| Compound | Symmetry | Case | Method | Remark | Result |
|---|---|---|---|---|---|
| monoclinic HfO2 | P21/c | In-Sn pair (In_Hf–Sn_Hf), charge 0, spin 1/2, about C1 symmetry, nucleus: Sn with 7 O at 2.03 to 2.44 Å, part of the defect, 5.22 Å from the atom with the most spin | hybrid DFT (HSE06) | a lower, rearranged state exists; the isotropic part lacks core polarization | isotropic ¹¹⁹Sn hyperfine coupling constant A_iso 2.55 MHz; anisotropic ¹¹⁹Sn hyperfine coupling constant b (A∥ = a + 2b) -0.18 MHz |
| attack of OH⁻ on SiF3-CH2Si(OH)3 (a cluster representing SiC or SiCO) with Si–C cleavage in water | - | microsolvated by 3 extra waters, 1 mol/L etchant, associative route | ωB97M-V/SMD//B3LYP-D4 | this method missed its lab check | E_el(reactant complex) − E_el(separated reactants) -89.9 kJ mol⁻¹; electronic energy of the first transition state relative to the separated reactants (2 Si-O bonds form and H transfer) -46.7 kJ/mol; E_elec rel. to isolated reactants (INT, adduct) -112.3 kJ mol⁻¹; E_elec(TS2, Si–C breaking and H transfer) − E_elec(separated reactants) -3.3 kJ mol⁻¹; electronic energy ΔE of the product complex referenced to the free reactants -243.1 kJ mol⁻¹ |
| zinc-blende AlAs | F-43m | Be-Si pair (Be_Al–Si_Al), charge state 0 | DFT (r2SCAN) | such values missed their lab check, which had only other elements; one k-point can split like atoms by about 0.3 eV | Al 2p ΔBE (initial state, defective minus perfect crystal, 4-atom average at 3.4 Å from the defect center) 0.01 eV; Al 2p ΔBE (initial state, defective minus perfect crystal, 2-atom average at 5.2 Å from the defect center) -0.14 eV; initial-state Al 2p core-level binding energy shift relative to the pristine crystal for an atom 5.9 Å from the defect center -0.12 eV; initial-state Al 2p core-level binding energy shift relative to the pristine crystal for an atom 6.0 Å from the defect center 0.16 eV |
| a-SiO2 slab with a surface OH concentration of 4.1 per nm² | - | reaction O-H* + SiMe(NMe2)3 → O-SiMe(NMe2)2* + HNMe2 (first ligand exchange), calculated in a cell of 1.45 square nanometers | transition-state theory on HSE06-D3(BJ)//r2SCAN+rVV10 | r2SCAN+rVV10 missed its lab check on barriers; one patch of a glass that a learned potential made | log10 of the rate constant (s⁻¹) for reaction from the adsorbed state at 100 °C -1.0; log10 of the rate constant (s⁻¹) for reaction from the adsorbed state at 200 °C 2.0; log10 of the rate constant (s⁻¹) for reaction from the adsorbed state at 300 °C 3.9; log10 of the rate constant (s⁻¹) for reaction from the adsorbed state at 400 °C 5.2 |
| fluorinated bixbyite In2O3(111), with 3.4 F per nm² | - | reaction In* + 3 F* + 3 Hdmae(g) → In vacancy + In(dmae)3(g) + 3 HF(g) (dmae = 2-dimethylaminoethoxide) at a top In atom (originally bonded to 3 O and 3 F), 1.78 nm² cell | r2SCAN+rVV10 | this method missed its lab check on which materials etch | overall ΔE per removed atom 5.70 eV |
| antiparallel bilayer of Bi2Te3 in AbCaB BaCbA stacking | - | bottom-up stacking notation, uppercase anions | HSE06-D3(BJ) on r2SCAN+rVV10 geometries | not checked against measurements; sensitive to the layer spacing, which this method didn't relax | energy relative to AbCaB CbAcB stacking 238.86 meV per unit cell |
| dissociation of adsorbed SiH3CH3 into SiH2CH3* and H* on Si-terminated NiSi2(111) bearing 1.7 PF3 per nm² | - | 1.15 nm² of surface per periodic cell | rev-vdW-DF2 | not checked against measurements; an adsorbed state may be short-lived | surface reaction energy ΔE, each adsorbate in its own cell -0.81 eV |
| reaction Cu(P(CH3)3)(Cp)* → Cu(P(CH3)3)* + (Cp)* on Al-terminated θ-CuAl2(001) precovered with 6.6 CH3 per nm² | - | 1.83 nm² of surface per periodic cell | rev-vdW-DF2 | this method missed its lab check on clean surfaces' barriers; the saddle has no imaginary mode on a rigid slab; the surface itself rearranges; the layer rearranges into a higher form than its reference, and a lower one may exist; it binds differently on the clean surface | change in apparent activation energy relative to the clean surface, both measured from the gas phase 1.62 eV |
| amorphous indium zinc oxide with an atomic In:Zn ratio of 2:1 | - | In atom (with a share of the trapped electrons; neighbours O at 2.12, 2.19, 2.23 and 2.30 Å; nearest metal In at 2.84 Å; 4.78 Å from the defect) at an O vacancy holding one H (charge -1; as H on metal; the missing O was bonded to 4 In; nearest metals In at 2.0 Å, In at 2.2 Å, In at 2.3 Å, In at 2.6 Å and Zn at 3.5 Å) | DFT (r2SCAN) | such values missed their lab check, which had only other elements; a learned potential made the glass; it may ionize in a larger cell; metals trap two of the electrons, and in HSE06 such forms are almost never as stable as charge +1 | ¹¹⁵In nuclear quadrupole coupling constant (C_Q) -208 MHz; electric field gradient asymmetry parameter 0.08 |
| Janus monolayer of SnS-type PbGeTe2 with the GeTe half above and the PbTe half below | - | lowest structure found in 2×2 supercell search, polar lattice, SG P1 | r2SCAN+rVV10 | not checked against measurements; only roughly relaxed, and may have returned to the polar or another known form | relative energy E_rel with the polar configuration as reference -6.00 meV per 4-atom cell; magnitude of the vacuum-level difference across it 0.66 V; geometric thickness (between the outermost planes of atomic centers) 3.07 angstrom |
| electrode reaction [Cu(H2PO2)(H2O)5]⁺ + e⁻ ⇄ [Cu(H2PO2)(H2O)2] + 3H2O (aqueous) | - | ligand, in any protonation state: hypophosphite | ωB97M-V/SMD//B3LYP-D4 with 12 explicit outer waters | the method's mean absolute error on like measurements is 0.19 V | standard reduction potential on the SHE scale 0.15 V |
| Mg on Ga's site with added H near the interface of Si3N4 on the polar faces of GaN | - | in the GaN, 5.9 Å away from interface 1 with Si3N4, gallium face (0001) | HISS | one site in one model; shallow levels aren't counted | equilibrium defect charge state across the full band gap of GaN 0.00 e |
| bare amorphous InGaZnO4 | - | band of the rock of CH3 bonded to Al (the higher in wavenumber of 2 such; one mode per cell) at the reacting site after the step AlMe2* → AlMe* + Me* (earlier: AlMe3 monomer dissociates at its bond to Me), 1.2 nm² cell | DFT (PBEsol) | not checked against measurements; one small patch, and a learned potential made the glass; the product may have lower forms | integrated IR absorption intensity per cell, polarised along the surface normal 1.7 km/mol |
| clean InSb(110) | - | reaction Sb(CH3)3(g) → Sb(CH3)2* + CH3* (dissociative adsorption; Sb(CH3)2 goes to the Sb atom and CH3 to the In atom) at two bonded surface atoms (bare In and bare Sb), 1.80 nm² cell | r2SCAN+rVV10 | not checked against measurements | adsorption energy before reaction (negative if bound) -0.97 eV; product energy referenced to the separated reactants -0.86 eV |
| sinoite (N2OSi2) | - | interstitial S (S_i) diffusion, path: the lowest for long-range travel along one line, charge 0 | hybrid DFT (HSE06) | a rival form or path lies close; not checked against measurements | migration volume (positive if pressure raises the barrier) 10.5 Å³; ∂E_m/∂ε_biax in the (001) plane, tensile strain positive -244 meV/%; strain derivative of the migration barrier for uniaxial stress along [100] (tensile strain positive) -186 meV/% |
| MgF2(s) | P42/mnm | etch reaction MgF2(s) + 2 PEt3(g) → MgF2(PEt3)2(g) | ωB97M-V//r2SCAN+rVV10 | only r2SCAN+rVV10 has a lab check's verdict | overall ΔE per removed atom 2.14 eV |